## CsTl(NO<sub>3</sub>)<sub>2</sub> in Pmm2, #25
DFT-r2SCAN results
clamped-ion dielectric permittivity ε(∞): 2.75
min. optical phonon freq. (Γ point): -43 cm^-1
wavenumber of the highest vibrational mode at the Brillouin zone center with TO–LO splitting: 1443 cm^-1

## CsBOS in R3m, #160
DFT-r2SCAN results
clamped-ion dielectric permittivity ε(∞): 2.86

## BiAlO<sub>3</sub> in R3m, #160
DFT-r2SCAN results
clamped-ion dielectric permittivity ε(∞): 5.31
min. optical phonon freq. (Γ point): 127 cm^-1
wavenumber of the highest vibrational mode at the Brillouin zone center with TO–LO splitting: 694 cm^-1
mean polar phonon frequency: 143 cm^-1

## poyarkovite (Hg<sub>3</sub>OCl)
DFT-r2SCAN results
clamped-ion dielectric permittivity ε(∞): 6.52
min. optical phonon freq. (Γ point): 17 cm^-1
wavenumber of the highest vibrational mode at the Brillouin zone center with TO–LO splitting: 526 cm^-1
mean polar phonon frequency: 38 cm^-1

## InTeCl in Pnnm
DFT-r2SCAN results
clamped-ion dielectric permittivity ε(∞): 5.79

## tetragonal erbium phosphate
DFT-r2SCAN results
clamped-ion dielectric permittivity ε(∞): 3.12
lowest optical phonon frequency: 119 cm^-1
wavenumber of the highest vibrational mode at the Brillouin zone center with TO–LO splitting: 1192 cm^-1
negative-permittivity bandwidth in the 770–1250 cm⁻¹ range: 60 cm^-1

## vanadium dioxyfluoride in P2<sub>1</sub>, #4
DFT-r2SCAN results
clamped-ion dielectric permittivity ε(∞): 4.60

## CaZn2As2 in P-3m1
DFT-r2SCAN results
clamped-ion dielectric permittivity ε(∞): 10.83
min. optical phonon freq. (Γ point): 70 cm^-1
wavenumber of the highest vibrational mode at the Brillouin zone center with TO–LO splitting: 249 cm^-1
mean polar phonon frequency: 179 cm^-1

## SrHfN<sub>2</sub> in P6<sub>3</sub>/mmc, #194
DFT-r2SCAN results
clamped-ion dielectric permittivity ε(∞): 8.27

## NaLiI<sub>2</sub> in Pmc2<sub>1</sub>, #26
DFT-r2SCAN results
clamped-ion dielectric permittivity ε(∞): 2.78

## CuInGeS<sub>4</sub> in I-4, #82
DFT-r2SCAN results
clamped-ion dielectric permittivity ε(∞): 7.12

## lithium metagermanate in Pna2<sub>1</sub>, #33
DFT-r2SCAN results
clamped-ion dielectric permittivity ε(∞): 2.88
min. optical phonon freq. (Γ point): 99 cm^-1
wavenumber of the highest vibrational mode at the Brillouin zone center with TO–LO splitting: 878 cm^-1
mean polar phonon frequency: 412 cm^-1

## cadmium indium telluride in I4/m, #87
DFT-r2SCAN results
clamped-ion dielectric permittivity ε(∞): 9.10

## Bi<sub>2</sub>GeSe<sub>4</sub> in R-3m, #166
DFT-r2SCAN results
clamped-ion dielectric permittivity ε(∞): 19.16

## rubidium niobate in R3m, #160
DFT-r2SCAN results
clamped-ion dielectric permittivity ε(∞): 4.68
min. optical phonon freq. (Γ point): 164 cm^-1
wavenumber of the highest vibrational mode at the Brillouin zone center with TO–LO splitting: 782 cm^-1
mean polar phonon frequency: 318 cm^-1

## BaWO<sub>2</sub>F<sub>4</sub> in Cm, #8
DFT-r2SCAN results
clamped-ion dielectric permittivity ε(∞): 2.72
min. optical phonon freq. (Γ point): -31 cm^-1
wavenumber of the highest vibrational mode at the Brillouin zone center with TO–LO splitting: 993 cm^-1

## BaMg<sub>2</sub>Sb<sub>2</sub> in I4/mmm, #139
DFT-r2SCAN results
clamped-ion dielectric permittivity ε(∞): 10.12
min. optical phonon freq. (Γ point): 50 cm^-1
wavenumber of the highest vibrational mode at the Brillouin zone center with TO–LO splitting: 274 cm^-1
mean polar phonon frequency: 58 cm^-1

## NaAsF6 in Cm
DFT-r2SCAN results
clamped-ion dielectric permittivity ε(∞): 1.73
min. optical phonon freq. (Γ point): 28 cm^-1
wavenumber of the highest vibrational mode at the Brillouin zone center with TO–LO splitting: 732 cm^-1

## LiSbP2Se6 in R-3
DFT-r2SCAN results
clamped-ion dielectric permittivity ε(∞): 7.80
min. optical phonon freq. (Γ point): 16 cm^-1
wavenumber of the highest vibrational mode at the Brillouin zone center with TO–LO splitting: 479 cm^-1

## Ba2PdTe in R-3m
DFT-r2SCAN results
clamped-ion dielectric permittivity ε(∞): 8.48

## titanyl sulfate in Cmc2<sub>1</sub>, #36
DFT-r2SCAN results
clamped-ion dielectric permittivity ε(∞): 3.65

## Sc2(SCN)4S in C2/m
DFT (LDA) results
clamped-ion dielectric permittivity ε(∞): 5.72
min. optical phonon freq. (Γ point): 21 cm^-1
wavenumber of the highest vibrational mode at the Brillouin zone center with TO–LO splitting: 2175 cm^-1
total width of the hyperbolic bands: 251 cm^-1
lowest polar phonon frequency: 21 cm^-1

## indium oxyhydroxide in Pmn2<sub>1</sub>, #31
DFT-r2SCAN results
clamped-ion dielectric permittivity ε(∞): 3.85
min. optical phonon freq. (Γ point): 106 cm^-1
wavenumber of the highest vibrational mode at the Brillouin zone center with TO–LO splitting: 2818 cm^-1
mean polar phonon frequency: 295 cm^-1

## zircon-type terbium arsenate
DFT-PBEsol results
clamped-ion dielectric permittivity ε(∞): 3.64
min. optical phonon freq. (Γ point): 85 cm^-1
wavenumber of the highest vibrational mode at the Brillouin zone center with TO–LO splitting: 907 cm^-1